Simulation summary

transition-state theory on r2SCAN+rVV10 predicts that the etch step (*O)2Si(OH)2 + HCl(g) → (*O)2SiCl(OH) + H2O(g) (HCl replacing OH) on amorphous SiO2 with 4.1 OH per nm² (at a site where one Si atom starts bonded to O at 1.60, O at 1.63, O at 1.64, O at 1.64 Å, 1.45 nm² cell) (remark: this method missed its lab check on barriers; one patch of a glass that a learned potential made; one site of one small amorphous model; the surface is metastable, as it has a lower form) has a log10 of the rate of passing over the activation barrier in s⁻¹ per available site, gas reactant at 1 Torr, 25 °C of -8.2, a log10 of the rate of passing over the activation barrier in s⁻¹ per available site, gas reactant at 1 Torr, 250 °C of -3.6, a log10 of the rate of passing over the activation barrier in s⁻¹ per available site, gas reactant at 1 Torr, 600 °C of -1.1, a base-10 logarithm of the forward rate constant in s⁻¹ at 25 °C, with the adsorbed state as the initial state of -3.5, a base-10 logarithm of the forward rate constant in s⁻¹ at 250 °C, with the adsorbed state as the initial state of 3.1 and a base-10 logarithm of the forward rate constant in s⁻¹ at 600 °C, with the adsorbed state as the initial state of 6.6.